Calculated properties

## Ru substituting for Ni at the Σ3 (112)[1-10] symmetric tilt grain boundary in NiAl with the CsCl structure, substituting for Ni 2.4 Å from the boundary plane, one solute atom per 0.80 nm²
r2SCAN results
remark: not checked against measurements
segregation energy relative to a substitutional site in bulk NiAl (negative = favorable segregation): -0.09 eV

## P_Al substitutional defect at the NiAl(110)/Ru(0001) coincidence-lattice interface, one solute atom per 0.93 nm², matched at 8:15 surface cells, rotated by 30°, Ru strained by -0.2% and -2.2%
r2SCAN results
remark: not checked against measurements; an idealized interface, with no sites tried inside the Ru
minimum segregation energy over all sites, relative to a substitutional site in bulk NiAl (negative if bound): -0.67 eV

## Ti substitution for Al at the coincidence-lattice interface between NiAl(110) and O-terminated α-quartz SiO2(0001), one solute atom per 1.74 nm², matched at 15:8 surface cells, rotated by 30°, SiO2 strained by 2.9% and 0.8%
PBEsol results
remark: not checked against measurements; an idealized interface, with no sites tried inside the SiO2; the partner has distorted
minimum segregation energy over all sites, relative to a substitutional site in bulk NiAl (negative if bound): -0.87 eV

## Cl substituting for Ni at the coincidence interface of NiAl(110) with Ta-terminated WC-type TaN(0001), one solute atom per 1.51 nm², matched at 13:20 surface cells, rotated by 16.1°, TaN strained by 1.5% and -0.6%
PBEsol results
remark: not checked against measurements; an idealized interface, with no sites tried inside the TaN
minimum segregation energy over all sites, relative to a substitutional site in bulk NiAl (negative if bound): -1.42 eV